At the r2SCAN level, VCrNiIr (space group Pmmm) shows a worst-axis ρ0λ of 9.45 ×10⁻¹⁶ Ω m² and a spin polarization of the current of -14 %.
At the r2SCAN level, triclinic NaPrSe₂O₈ (space group P1̄, no. 2) (remark: 4f levels left out) shows an E_hull of 0.0 meV/atom and a density of 4.37 g/cm^3.
According to r2SCAN+rVV10, C14H18N2O (space group P-1) has an incompressibility of 12 GPa.
At the r2SCAN level, hexagonal gadolinium disilicide shows an unscreened Drude plasma energy of 4.84 eV, a minimum unscreened plasma energy over polarizations of 3.46 eV, an energy of the lowest plasmon mode of 15.66 eV, a localised surface plasmon Q factor (−ε1/ε2) for 633 nm light of 0.43, a percentage of solar radiation absorbed by an opaque slab of 33 % and a fraction of daylight transmitted by a 10-nm-thick film of 22 %.
At the r2SCAN level, 119Sn Mössbauer spectroscopy of cubic SnCu₄Sr (space group F4̄3m, no. 216) shows a chemical isomer shift of tin relative to SnO₂ or CaSnO₃ of 1.84 mm/s and a Sn quadrupole splitting of 0.00 mm/s.
According to r2SCAN, monoclinic Sn₄Sr₃Ba₂ (space group P2₁/c, no. 14) has a total magnetic moment per atom of 0.09 Bohr magnetons per atom.
At the r2SCAN level, hexagonal Al₃PdNi₂Zr₃ (space group P6̄2m, no. 189) shows a plasma energy of 2.78 eV, a root-mean-square Fermi velocity of 3.51 ×10⁵ m/s, a λ × ρ0 of 24.1 ×10⁻¹⁶ Ω m², a minimum plasma frequency of 1.15 eV, a largest intraband plasma frequency of 4.52 eV and a figure of merit ρλ along the optimal transport axis of 9.46 ×10⁻¹⁶ Ω m².
According to r2SCAN, monoclinic CdLaRbO₃ (space group P2₁/m, no. 11) has an electron m* at 25° relative to [101] of 0.54 m₀, an electron effective mass along [010] of 0.71 m₀ and an electron m* at 6° relative to [101̄] of 0.72 m₀.
According to r2SCAN, 193Ir Mössbauer spectroscopy of orthorhombic PdIr₂Mg₃Y₂La (space group Amm2, no. 38) has a chemical isomer shift of Ir relative to iridium metal of 2.23 mm/s.
At the r2SCAN level, VFe2Pt8 (space group C2/m) shows a V 3d partial density of states at the Fermi level per eV per V atom of 1.35, a Fe 3d partial density of states at the Fermi level per eV per Fe atom of 0.66 and a Pt 5d partial density of states at the Fermi level per eV per Pt atom of 0.57.
At the r2SCAN level, B2 TlNd shows a single-crystal elastic constant C11 of 68.3 GPa, a single-crystal elastic constant C12 of 52.9 GPa and a single-crystal elastic constant C44 of 33.6 GPa.
According to r2SCAN, K7LiSi8 (space group Pa-3) has a shortest Si–Si bond length of 2.39 Å, a shortest Li–Si distance of 2.70 Å and a shortest K–Si distance of 3.39 Å.
According to r2SCAN, orthorhombic SnCa₆Ge₂ (space group Immm, no. 71) has a 4p orbital population per Ge atom (occupied states) of 4.1 and an occupied Ge 4p band center relative to the Fermi level of -1.99 eV.
At the r2SCAN level, Zr3Ti2Ga3 (space group P63/mcm) shows a plasma energy of 2.10 eV, a root-mean-square Fermi velocity of 2.27 ×10⁵ m/s, a λ × ρ0 of 27.0 ×10⁻¹⁶ Ω m², a minimum plasma frequency of 1.80 eV, a largest intraband plasma frequency of 2.60 eV and a figure of merit ρλ along the optimal transport axis of 19.0 ×10⁻¹⁶ Ω m².
At the r2SCAN+U level, Tl2ZnMnF6 (space group Fm-3m) shows a mean Tl Bader volume of 24.8 Å^3, a mean Zn Bader volume of 8.5 Å^3, a mean Mn Bader volume of 9.7 Å^3 and a mean F Bader volume of 13.1 Å^3.
According to r2SCAN+U+rVV10, rhombohedral MnNa₂Cl₆ (space group R3̄, no. 148) has a total magnetic moment per atom of 0.33 Bohr magnetons per atom.